Within r2SCAN+DMFT at 600 K with a fixed double counting, paramagnetic, Ti3Nb13 in Amm2 is found to have a DMFT spectral gap in the paramagnetic state of 0.0 eV, a DMFT mass enhancement of 1.11, a Sommerfeld constant per formula unit calculated within DMFT of 58.6 mJ/(mol K²), a largest single-axis instantaneous local moment from dynamical mean-field theory of 1.73 μ_B and a largest screened local moment along one axis from paramagnetic DMFT of 0.20 μ_B.
Al1 Co4 Fe3 in P4/mmm was studied in r2SCAN+DMFT at 600 K with a fixed double counting, paramagnetic, where its DMFT spectral gap in the paramagnetic state equals 0.0 eV, its DMFT instantaneous local magnetic moment equals 2.726 μ_B and its long-time local moment from DMFT equals 2.48 μ_B.
C1 Si1 V2 in P63/mmc (double counting: fixed, bands: pbesol, kelvin: 600) was studied in PBEsol+DMFT at 600 K with a fixed double counting, paramagnetic, where its DMFT spectral gap in the paramagnetic state equals 0.0 eV, its DMFT mass enhancement equals 1.19, its Sommerfeld constant per formula unit calculated within DMFT equals 6.5 mJ/(mol K²), its largest screened local moment along one axis from paramagnetic DMFT equals 0.10 μ_B and its largest single-axis instantaneous local moment from dynamical mean-field theory equals 1.77 μ_B.
Within r2SCAN+DMFT at 600 K with a fixed double counting, paramagnetic, Si1 Tb1 Ti1 in P4/nmm (remark: 4f levels left out; 4f moments left out) is found to have a DMFT spectral gap in the paramagnetic state of 0.0 eV, a DMFT mass enhancement of 1.18, a Sommerfeld constant per formula unit calculated within DMFT of 10.3 mJ/(mol K²), a largest single-axis instantaneous local moment from dynamical mean-field theory of 1.62 μ_B and a largest screened local moment along one axis from paramagnetic DMFT of 0.28 μ_B.